DFT results

| formula | case | method | bond length Si-N [Å] | shortest bond length Si-C [Å] | longest bond length Si-C [Å] | height above the adsorbate-free surface's top heavy atom [Å] |
|---|---|---|---|---|---|---|
| hydroxylated α-Al₂O₃ (0001) facet with bridge-bonded OH at a surface concentration of 15.3/nm² | Si atom (in a molecule with no bond to the surface; bonded to N and 3 C) of intact adsorbed SiMe3(NEt2), coverage 0.73 × 10¹⁴ cm⁻² | r2SCAN+rVV10 | 1.76 | 1.87 | 1.88 | 3.7 |